DFT results

[rev-vdW-DF2] CCHCHCHCHCC* → CHCHCHC* + CHCC* on the Al/Cu-terminated θ-CuAl₂(101) surface (remark: the surface itself rearranges; the barrier may be far too high, as the path may not begin at the reactant's lowest pose): C–C distance at the transition state (breaking bond) = 2.15 Å, modulus of the imaginary harmonic frequency of the transition structure on a rigid slab = 365 cm-1, Bader charge on the adsorbate in the transition state (net) = -4.65 e, ZPE correction to the forward barrier = -0.10 eV